Calculated properties

formula, symmetry, theory, remark, highest phonon wavenumber at q = 0 (without LO–TO splitting) [1/cm]
SnPtS2Se2, Pm, MACE-MPA-0+D3(BJ) (machine-learned potential), without LO-TO splitting, 301
BiInSe3, "C2/m, monoclinic", PET-OMat-S+D3(BJ) (machine-learned potential), without LO-TO splitting, 192
Ti3CN2, "Immm, orthorhombic", MACE-MPA-0 (machine-learned potential), without LO-TO splitting, 634
InGaS2, "P3m1, trigonal", PBE+D3(BJ), without LO-TO splitting, 324
Sn3Te2, "P21/m, monoclinic", MACE-MPA-0 (machine-learned potential), without LO-TO splitting, 116
TiCrSi2, Imm2, MACE-MPA-0 (machine-learned potential), without LO-TO splitting, 337
Ti2N2ClBr, "Pmm2, orthorhombic", PBE+D3(BJ), without LO-TO splitting, 647
CoCu, "R-3m, rhombohedral", MEAM (force field), without LO-TO splitting, 231
VPtNi, "Imm2, orthorhombic", MACE-MPA-0 (machine-learned potential), without LO-TO splitting, 220
YLuAsBi, "R3m, rhombohedral", PET-OMAD-S (machine-learned potential), without LO-TO splitting, 168
Ti3Cu2Al, "Pmmn, orthorhombic", PET-OMat-S (machine-learned potential), without LO-TO splitting, 299
TiPtGe2, "Pmn21, orthorhombic", PET-MAD-S 1.6 (machine-learned potential), without LO-TO splitting, 297
PtCuAl4, "R-3m, rhombohedral", PET-MAD-S 1.6 (machine-learned potential), without LO-TO splitting, 287
HfTiGeSi3, C2, PET-OMat-S (machine-learned potential), without LO-TO splitting, 368
BeGeAs2, P3m1, PET-MAD-S 1.6 (machine-learned potential), without LO-TO splitting, 525
Cd3HgS2Se2, "Cm, monoclinic", PET-OMAD-S+D3(BJ) (machine-learned potential), without LO-TO splitting, 288
FeCu3, P4/mmm, EAM (force field), without LO-TO splitting, 277
VSn4S10, C2/m, PET-OMat-S+D3(BJ) (machine-learned potential), without LO-TO splitting, 334
AuCuSn2, Imm2, PET-OMat-S (machine-learned potential), without LO-TO splitting, 213
PdNiGe2, P21/m, MACE-MPA-0 (machine-learned potential), without LO-TO splitting, 232
TiVMnFe, "P4mm, tetragonal", PET-OMat-S (machine-learned potential), without LO-TO splitting, 371
CdZnBr4, "C2/m, monoclinic", PBE+D3(BJ), without LO-TO splitting, 176
VW2, Fmmm, PET-OMAD-S (machine-learned potential), without LO-TO splitting, 268
GaAl4As5, "Imm2, orthorhombic", PET-OMat-S (machine-learned potential), without LO-TO splitting, 356
Ni2AlBi, "Pmn21, orthorhombic", PET-OMat-S (machine-learned potential), without LO-TO splitting, 312
PbCd4Se5, "Imm2, orthorhombic", PET-MAD-S 1.6 (machine-learned potential), without LO-TO splitting, 183
Y2AlSnSi2, "C2/m, monoclinic", PET-OMat-S (machine-learned potential), without LO-TO splitting, 301
Ni2GeSi, "P21/m, monoclinic", SevenNet-0 (machine-learned potential), without LO-TO splitting, 338
CdHg2Zn2Te5, "Cm, monoclinic", PET-OMat-S (machine-learned potential), without LO-TO splitting, 165
Hg2ZnSTe2, "Imm2, orthorhombic", DFT-PBEsol, without LO-TO splitting, 231
Nb2CO, R-3m, MACE-MPA-0 (machine-learned potential), without LO-TO splitting, 440
HfNbS4, "P2/m, monoclinic", PBE+D3(BJ), without LO-TO splitting, 363